Ti3RuTe6 (R-3); r²SCAN; electrons per atom (filled shells, Te 5p) 4.3; band centre from the Fermi level (filled shells, Te 5p) -3.55 eV
mercury (Hg) (Im-3m); r²SCAN; electrons per atom (filled shells, Hg 5d) 10; band centre from the Fermi level (filled shells, Hg 5d) -6.82 eV
Cu3B7O13I boracite; r²SCAN+U; electrons per atom (filled shells, I 5p) 5.6; band centre from the valence band top (filled shells, I 5p) -0.92 eV
Mg14CuAl (P-6m2); r²SCAN; electrons per atom (filled shells, Cu 3d) 9.9; band centre from the Fermi level (filled shells, Cu 3d) -2.85 eV; electrons per atom (filled shells, Al 3p) 3.6; band centre from the Fermi level (filled shells, Al 3p) -2.68 eV
Ba8PdPtAg2 (P2/m); r²SCAN; electrons per atom (filled shells, Ba 5p) 6.0; band centre from the Fermi level (filled shells, Ba 5p) -14.56 eV; electrons per atom (filled shells, Pd 4d) 9.7; band centre from the Fermi level (filled shells, Pd 4d) -2.98 eV; electrons per atom (filled shells, Pt 5d) 9.5; band centre from the Fermi level (filled shells, Pt 5d) -3.12 eV
LiBiCu2O4 (P4/nmm); r²SCAN+U; electrons per atom (filled shells, O 2p) 5.1; band centre from the valence band top (filled shells, O 2p) -3.02 eV
Cu12Mo3O16(SO4)5 (Pm); r²SCAN+U; electrons per atom (filled shells, O 2p) 4.9; band centre from the valence band top (filled shells, O 2p) -3.12 eV
LaNiRhGe2 (I-4m2); r²SCAN; electrons per atom (filled shells, La 5d) 2.2; band centre from the Fermi level (filled shells, La 5d) -2.70 eV; electrons per atom (filled shells, La 4f) 0.2; band centre from the Fermi level (filled shells, La 4f) -2.04 eV; electrons per atom (filled shells, Ni 3d) 8.8; band centre from the Fermi level (filled shells, Ni 3d) -2.27 eV